Simulation summary

Calculations on trigonal Mg<sub>2</sub>Y<sub>3</sub>In(10-10) surface (P-3m1, trigonal) (9.1 Å slab) with rev-vdW-DF2 yield a computed energy gap of 0.00 eV. Calculations on monoclinic Hf<sub>3</sub>TiS<sub>6</sub>Se<sub>2</sub> (Cm, monoclinic) with HSE06+D3 yield a computed energy gap of 1.20 eV. With r²SCAN, we obtain for trigonal Au<sub>5</sub>In<sub>2</sub>Sb<sub>2</sub>(10-10) surface (P-3m1, trigonal) (14.2 Å slab) a computed energy gap of 0.00 eV. Calculations on orthorhombic Fe<sub>2</sub>CoNi<sub>3</sub>(010) surface (Cmmm, orthorhombic) (20.9 Å slab) with LDA yield a computed energy gap of 0.00 eV. Calculations on monoclinic Ca<sub>2</sub>Ti<sub>2</sub>SnO<sub>8</sub>(110) surface (C2/m, monoclinic) (15.8 Å slab) with vdW-DF2 yield a computed energy gap of 2.89 eV. Calculations on the (001) surface of Zr6Ru5Pd (Immm) (6.9 Å film) with HSE yield a computed energy gap of 0.00 eV. Calculations on orthorhombic Zr<sub>3</sub>NbN<sub>3</sub>(001) surface (Cmcm, orthorhombic) (6.9 Å slab) with HSE yield a computed energy gap of 0.00 eV. Calculations on ilmenite-type ZnSiO<sub>3</sub> with GGA-PBEsol yield a computed energy gap of 3.90 eV.